First-principles data

Crystal  Space group  Case  Functional  Remark  Result
Hf5Si3  P63/mcm  r2SCAN structure  LAK + Boltzmann transport with a constant mean free path  the same calculation in r2SCAN missed its lab check; the mean Hall coefficient's sign depends on the scattering that is assumed  ordinary weak-field Hall coefficient at 295 K (negative if electron-like) (field along a) -1.62 ×10⁻¹⁰ m³/C; ordinary weak-field Hall coefficient at 295 K (negative if electron-like) (field along c) -1.37 ×10⁻¹⁰ m³/C; ordinary weak-field Hall coefficient at 295 K (negative if electron-like) (averaged over directions) -1.54 ×10⁻¹⁰ m³/C
amorphous In₂O₃  -  O atom (bonded to 4 In; 3.00 Å from the defect) at interstitial H (charge -1; as H on metal; nearest metals In at 1.9 Å, In at 2.0 Å, In at 2.8 Å, In at 2.8 Å and In at 3.1 Å)  r2SCAN  such values missed their lab check; a learned potential made the glass; usually not the lowest form at this charge; includes a lasting rearrangement of the glass  quadrupole coupling C_Q of ¹⁷O -2.70 MHz; field-gradient asymmetry η 0.72
Ni-terminated δ-Ni2Si(001) with a flat, clean surface  -  termination whose next layer down is (Si) at a depth of 0.64 Å, minimal surface unit cell  LAK + Boltzmann transport  the same calculation in r2SCAN missed its lab check on pure metals  diffuseness 1 - p of electron scattering (share of drift momentum lost, 0 if specular) 0.162; added resistivity times thickness per surface of a thick film (averaged over current directions) 2.97 μΩ cm nm; added resistivity times thickness per surface of a thick film (current along [010]) 3.67 μΩ cm nm; added resistivity times thickness per surface of a thick film (current along [100]) 2.27 μΩ cm nm; diffuseness 1 - p of electron scattering (share of drift momentum lost, 0 if specular) (before relaxation) 0.153; added resistivity times thickness per surface of a thick film (if it were fully diffuse) 18.38 μΩ cm nm
Cl_O defect in a-In-Ga-Zn-O with a cation ratio of In:Ga:Zn = 2:3:1  -  -  HSE06 (relaxed in HSE06)  a learned potential made the glass; not checked against measurements; some of its traps are shallow in r2SCAN, and may ionise in a larger cell  standard deviation over sites of the transition level (+1/-1) 0.41 eV
a-InGaZnO₄ model prepared by cooling at 270 K/ps  -  In atom (bonded to 6 O at 2.05 to 2.54 Å), pristine, quenched model 4  r²SCAN with semicore states  such values missed their lab check, which had only other elements; a learned potential made the glass  quadrupole coupling C_Q of ¹¹⁵In 138 MHz
isolated Ne⁰–K⁰ atom pair  -  state: lowest found, energy reference: free atoms  scalar-relativistic PBE0  not checked against measurements  interaction energy (0.125 Å apart) 9670.5 eV; interaction energy (0.15 Å apart) 7104.4 eV; interaction energy (0.2 Å apart) 4146.2 eV; interaction energy (0.25 Å apart) 2601.5 eV; interaction energy (0.3 Å apart) 1739.0 eV; interaction energy (0.35 Å apart) 1230.4 eV
gaseous Ti(SiMe3)4  -  -  PBE0-D3(BJ)  -  shortest Ti-Si distance (centre to ligand) 2.419 Å; longest Ti-Si distance (centre to ligand) 2.682 Å; intrinsic atomic orbital charge on the central Ti 0.79 e; Bader charge on the central Ti 1.30 e
16-formula-unit anatase TiO₂ cell containing 2 B_Ti and 1 oxygen vacancy (V_O)  -  relaxed to zero stress, lowest-energy configuration sampled  PBEsol  the same calculation in r2SCAN+rVV10 missed its lab check; these methods wrongly put other TiO2 phases below rutile  energy relative to the rutile phase -20.4 meV per formula unit
hexagonal GaN  P6₃mc, #186  N monovacancy at a prismatic fault on the (112̄0) plane, R = 1/2[11̄01], q = +1  HSE06 on r²SCAN geometries  not checked against measurements  segregation energy (on the site nearest the fault plane, negative if bound) -0.473 eV
a-In-Zn-O (cation ratio In:Zn = 1:5)  -  O atom (bonded to 1 In and 3 Zn; 3.45 Å from the defect) at interstitial H (charge +1; as a hydroxyl; nearest metals Zn at 2.4 Å, Zn at 2.5 Å, Zn at 2.6 Å, Zn at 2.6 Å and Zn at 2.7 Å)  r2SCAN  such values missed their lab check; a learned potential made the glass; includes a lasting rearrangement of the glass  quadrupole coupling C_Q of ¹⁷O 2.09 MHz; field-gradient asymmetry η 0.81
4H-SiC  -  interstitial silver atom (Agᵢ), spin state with total moment 1 μB for defect charge +2 and 0 μB for defect charge +1, metastable form of the defect at charge +1  r2SCAN  -  mass-weighted displacement ΔQ between the charge states (+2/+1) 0.71 amu^½ Å; largest displacement of an atom between the charge states (+2/+1) 0.06 Å
reaction Ir(EtCp)* → Ir* + (EtCp)* on Ir(111)  -  -  r²SCAN+rVV10//rev-vdW-DF2  the same calculation in rev-vdW-DF2 missed its lab check; the saddle has no imaginary mode on a rigid slab; DFT didn't follow the whole path  activation barrier from the adsorbed reactant 1.77 eV
amorphous In-Ga-Zn oxide (In:Ga:Zn = 5:1:6)  -  O atom (of a hydroxyl; neighbours Zn at 2.09 Å (which has 4 O), In at 2.32 Å (6 O), In at 2.39 Å (5 O); H at 0.968 Å; 0.97 Å from the defect) at interstitial H (charge +1; as a hydroxyl; nearest metals Zn at 2.6 Å, In at 2.7 Å, In at 2.7 Å, In at 2.9 Å and Zn at 2.9 Å), 1 eV broadening, energy scale calibrated to ZnO's measured peak  LAK with a full core hole on r²SCAN geometries  such values missed their lab check; a learned potential made the glass  onset of the O K-edge absorption (where the cross-section reaches 0.25 Mb) 532.49 eV; centroid of the O K-edge absorption (over 528 to 548 eV) 538.90 eV; peak energy of the O K-edge absorption (1st of 3 peaks) 534.5 eV; peak energy of the O K-edge absorption (2nd of 3 peaks) 538.5 eV; peak energy of the O K-edge absorption (3rd of 3 peaks) 541.0 eV
amorphous Si3N4 with 4.3 NH2 and 4.3 NH per nm²  -  chlorotrimethylsilane adsorbed, 1.16 nm² cell, gas at 10 Pa  transition-state theory on optB88-vdW//r²SCAN+rVV10  not checked against measurements; one patch of a glass that a learned potential made; the slab has a lower form  log10 of the equilibrium fractional coverage by the intact molecule, ignoring reactions (250 °C) -6.4
the aqueous equilibrium [TiCl(OH)(H2O)4]²⁺ + Cl⁻ + H⁺ ⇌ [TiCl2(H2O)4]²⁺ + H2O  -  -  PBE0-D3(BJ)/SMD//B3LYP-D4 with 12 explicit outer waters  not checked against measurements, and ωB97M-V/SMD's mean absolute error on binding constants is 1.8 log units  log10 of the equilibrium constant at 25 °C -11.5
amorphous Ta₂O₅ surface bearing 4.7 OH groups per nm²  -  reaction O-H* + Ru(EtCp)2 → O-Ru(EtCp)* + EtCpH (Ru(EtCp)2 = bis(ethylcyclopentadienyl)ruthenium) at a full inhibitor layer of butanethiol (bound by BuSH + OH* → C4H9S* + H2O; 3.1 per nm²), less one molecule per cell,, in-plane cell area 1.27 nm²  ωB97M-V//r²SCAN+rVV10  not checked against measurements; one patch of a glass that a learned potential made; the slab has a lower form  reaction energy (from the separated reactants to the adsorbed products) -0.22 eV; reaction energy (from the separated reactants to the separated products) 1.09 eV
PH₂* → PH* + H* on the Al-terminated RuAl(100) surface  -  -  r²SCAN+rVV10//rev-vdW-DF2  the same calculation in rev-vdW-DF2 missed its lab check; the saddle has no imaginary mode on a rigid slab  activation barrier from the adsorbed reactant 0.51 eV
thiophene adsorbed on Si0.5Ge0.5(100)-(2×1), with one H on each dimer atom  -  non-dissociative adsorption, θ = 0.82 nm⁻²  r²SCAN+rVV10  one random arrangement of the alloy  net Bader charge on the adsorbate 0.00 e; vacuum level shift on adsorption -0.15 eV
amorphous SiO₂ surface bearing 4.1 OH groups per nm²  -  reaction O-H* + HfCp2Me2 → O-Hf(C5H5)2Me* + CH4 (HfCp2Me2 = bis(cyclopentadienyl)dimethylhafnium) at a full inhibitor layer of (dimethylamino)trimethylsilane (bound by SiMe3(NMe2) + H* → SiC3H9* + C2H7N; 2.8 per nm²), less one molecule per cell,, in-plane cell area 1.45 nm², pressure of the gas 10 Pa  transition-state theory on optB88-vdW//r²SCAN+rVV10  not checked against measurements; one patch of a glass that a learned potential made; the slab has a lower form; with estimated vibrations  log10 of the net rate per site in s⁻¹, ignoring competing reactions (150 °C) -3.4; log10 of the net rate per site in s⁻¹, ignoring competing reactions (250 °C) -3.2; log10 of the net rate per site in s⁻¹, ignoring competing reactions (350 °C) -3.1
gaseous TiCl4(PH3)⁻  -  doublet, anion of: tetrachloro(phosphine)titanium  ωB97X-D3(BJ)  -  Hirshfeld charge on the Ti atom 0.19 e; least positive Hirshfeld charge on one Cl atom -0.35 e; most positive Hirshfeld charge on one Cl atom -0.32 e; Hirshfeld charge on the phosphine ligand 0.10 e; Hirshfeld spin population on the Ti atom 0.89; Hirshfeld spin population on each Cl atom 0.03
amorphous HfO₂ surface bearing 6.7 OH groups per nm²  -  reaction C3H9OSi* + H2O → C3H10OSi + OH* at a full inhibitor layer of methoxytrimethylsilane (bound by SiMe3(OMe) + H* → SiC3H9* + CH4O; 2.5 per nm²), in-plane cell area 1.19 nm²  optB88-vdW//r²SCAN+rVV10  r2SCAN+rVV10 missed its lab check on layers' densities and losses; one patch of a glass that a learned potential made  activation barrier (from the adsorbed state) 1.07 eV; transition-state energy (relative to the separated reactants) 0.12 eV; reaction energy (from the separated reactants to the adsorbed products) -0.14 eV; reaction energy (from the separated reactants to the separated products) 0.59 eV; desorption energy of the gaseous product 0.74 eV
isolated Be⁰–Ar⁰ atom pair  -  stationary Be atom bombarded by Ar at the stated lab energy, classical treatment, repulsive wall only, lowest state found  scalar-relativistic r²SCAN  not checked against measurements  nuclear stopping cross section (at 543 eV) 322 eV Å²; nuclear stopping cross section (at 1630 eV) 437 eV Å²; nuclear stopping cross section (at 5433 eV) 554 eV Å²; nuclear stopping cross section (at 16298 eV) 574 eV Å²
CH₄ on the hydroxylated (0001) face of alpha-phase Al₂O₃ bearing 15.3 bridging OH nm⁻²  -  non-dissociative adsorption, θ = 0.73 nm⁻²  RPBE-D3//r²SCAN+rVV10  not checked against measurements  adsorption energy (negative if bound) -0.20 eV
reaction Ir(cyclo[CCHCHCHCH])(C2H4)2* → Ir(C2H4)2* + cyclo[CCHCHCHCH]* on Si-terminated IrSi(011) (axes b < a < c)  -  -  rev-vdW-DF2  this method puts whole depositions too far uphill  reaction energy (each species adsorbed separately) -0.15 eV